Calculated properties

According to DFT (PBEsol), TaTi<sub>2</sub>Ni<sub>2</sub>Si<sub>3</sub> (space group Pm, No. 6) has a mean distance d<sub>avg</sub> of the 13 nearest atoms from the Ta site of 2.837 Å.